Computed values

- tetragonal Na₂ZnSiSe₄ (space group I4̄2m): vdW-DF-C09 computed electronic band gap 1.05 eV
- hexagonal LaZnIn (space group P6₃mc): OFR2 computed electronic band gap 0.00 eV